Computed values

1. rhombohedral LiFePdF6 [R3]: r2SCAN+U crystallographic density Dx 4.23 g cm⁻³, energy relative to competing phases 15 meV atom⁻¹
2. EuAl(BO3)2 [R-3]: r²SCAN crystallographic density Dx 4.90 g cm⁻³, energy relative to competing phases 22 meV atom⁻¹, E_coh 6.50 eV atom⁻¹